Simulation summary

With DD-r²SCAN, we obtain for As_O in m-ZrO2 (3-fold Zr-coordinated O site, mean distance 2.09 Å, total magnetic moment 1 μB for q = +2 and 0 μB for q = +1) (remark: it has rearranged away from the named sites; one charge is never the lowest (negative U); the host also self-traps holes; such values missed their lab check) an emission FWHM at 0 K for hole capture in charge state +1 of 0.41 eV.
With HISS, we obtain for interstitial O in HfZrO4 (space group Pc) (net spin 1 μB at charge -1 and 0 μB at charge -2) (remark: one charge is never the lowest (negative U); such values missed their lab check) a FWHM at 0 K of the luminescence from electron capture by a centre of charge -1 of 0.69 eV.